Simulation summary

| crystal | symmetry | system | functional | NH3 adsorption energy at a metal or metalloid cation site [eV] |
|---|---|---|---|---|
| AlLu3O6 (110) surface | Cmc2_1 | on: cation | r²SCAN | -1.08 |
| Ca6GeO8 (100) surface | Fm-3m | - | r²SCAN | -0.61 |
| Cd3SiO5 | P4/nmm | (101) surface | r²SCAN | -1.17 |
| gadolinium titanate pyrochlore (110) surface | - | - | r²SCAN | -1.03 |